Computed values

bare (110)-oriented tungsten surface, C atom (in C6H18HfN3; bonded to 3 H and N; one of 6 alike) of the adsorbed product of the step Hf(NMe2)4 → Hf(NMe2)3* + NMe2*, coverage 0.88 × 10¹⁴ cm⁻² / r²SCAN on r²SCAN+rVV10 geometries (remark: the product may have lower forms) / Bader charge on C in the ground state 0.27 e / Bader atomic charge q(C) in the core-hole final state, hole charge counted -0.79 e / screening electrons gained by the adsorbate with the core hole (Bader count, which overstates charge transfer) 0.61 / CLS_max − CLS_min for C 1s over like atoms (initial state) 0.83 eV